Ti2P in Pnma was studied in DFT (PBEsol), where its average DOS within approximately ±0.4 eV of the Fermi level equals 0.798 states/eV per atom. Within MVS, Ta5NbMo6 in Immm is found to have an average DOS within approximately ±0.4 eV of the Fermi level of 0.757 states/eV per atom. Sc8FeCu2 in C2/m was studied in BEEF-vdW, where its average DOS within approximately ±0.4 eV of the Fermi level equals 0.858 states/eV per atom. Ti8Ni3Ag in P4/mmm was studied in DFT (LDA), where its average DOS within approximately ±0.4 eV of the Fermi level equals 0.847 states/eV per atom. Within DFT (PBEsol), Nb5MoC3N3 in P3m1 is found to have an average DOS within approximately ±0.4 eV of the Fermi level of 0.400 states/eV per atom. Zr3TaC2 in Pm was studied in HSEsol+SOC, where its average DOS within approximately ±0.4 eV of the Fermi level equals 0.494 states/eV per atom. Within LAK, In6PBi2Sb3 in Cm is found to have an average DOS within approximately ±0.4 eV of the Fermi level of 0.063 states/eV per atom. Fe4Mn8In3Ga in Pm-3m was studied in r2SCAN-L, where its average DOS within approximately ±0.4 eV of the Fermi level equals 0.794 states/eV per atom, its spin polarization around the Fermi energy equals 11.42 % and its highest spin magnetic moment among all atomic sites equals 3.049 Bohr magnetons. Within HSE06+D3(BJ), Sn3SSe3Te2 in P3m1 (P3m1 site ordering, fraction of unlike pairs = 25%) is found to have an average DOS within approximately ±0.4 eV of the Fermi level of 0.147 states/eV per atom. Al3B5N5Sb3 in P3m1 was studied in vdW-DF2, where its average DOS within approximately ±0.4 eV of the Fermi level equals 0.347 states/eV per atom. Re3VS6Se2 in P3m1 was studied in rVV10, where its average DOS within approximately ±0.4 eV of the Fermi level equals 0.770 states/eV per atom, its spin polarization around the Fermi energy equals 3.09 % and its highest spin magnetic moment among all atomic sites equals 0.670 Bohr magnetons. Within hybrid DFT (HSE06), MgCu7S5Se3 in P3m1 ((0001) in-plane biaxial strain of +1.5%, no out-of-plane cell relaxation) is found to have an average DOS within approximately ±0.4 eV of the Fermi level of 0.629 states/eV per atom. Co2Ir3NiAl6 in Pm (keeping the Co2Cu3NiAl6 lattice) was studied in DFT (r2SCAN), where its average DOS within approximately ±0.4 eV of the Fermi level equals 0.259 states/eV per atom, its spin polarization around the Fermi energy equals 24.83 % and its highest spin magnetic moment among all atomic sites equals 0.852 Bohr magnetons. Within DFT (r2SCAN), Cu3AsS4 in Pc is found to have an average DOS within approximately ±0.4 eV of the Fermi level of 0.593 states/eV per atom and an energy per atom referenced to the I-42m atomic arrangement of 62.18 meV per atom. Sc2CrAu9 in P4/mmm was studied in AM05, where its average DOS within approximately ±0.4 eV of the Fermi level equals 0.623 states/eV per atom, its spin polarization around the Fermi energy equals 3.50 % and its highest spin magnetic moment among all atomic sites equals 3.892 Bohr magnetons. Within DFT (r2SCAN), Co5NiAl6 in Cmmm (on the lattice of Ru5NiAl6) is found to have an average DOS within approximately ±0.4 eV of the Fermi level of 0.512 states/eV per atom, a spin polarization around the Fermi energy of 1.98 % and a highest spin magnetic moment among all atomic sites of 0.913 Bohr magnetons.